We ran HSE06 + spin-orbit coupling on the junction between In₀.₇₅Al₀.₁₈₇₅Ga₀.₀₆₂₅As and In₀.₂₅Al₀.₇₅As₀.₃₁₂₅Sb₀.₆₈₇₅, (001) orientation, at the in-plane lattice constant of In₀.₈₇₅Al₀.₁₂₅As and found that its electron barrier from the first layer into the second is 1.10 eV, its hole barrier from the first layer into the second is -0.310 eV, its calculated first layer's gap is 0.651 eV and its calculated second layer's gap is 1.44 eV.
We ran r2SCAN+rVV10 on cubic BaO(100) grown on cubic CsPbCl₃(100) and found that its work of separation is 0.696 J/m², its shortest distance across is 2.52 Å and its interface dipole is -2.27 eV.
When the junction between β-In₀.₂₅Al₀.₇₅GaO₃ and β-Ga₀.₅Al₁.₅O₃, (010) orientation, at the in-plane lattice constant of β-Al₁.₂₅In₀.₂₅Ga₀.₅O₃ is calculated with a dielectric-dependent hybrid + spin-orbit coupling, the electron barrier from the first layer into the second is 1.02 eV, the calculated first layer's gap is 5.62 eV and the calculated second layer's gap is 6.80 eV.
We ran r2SCAN+rVV10 on Ni(111) bonded to rock salt-type CaO(001) and found that its spacing is 2.45 Å.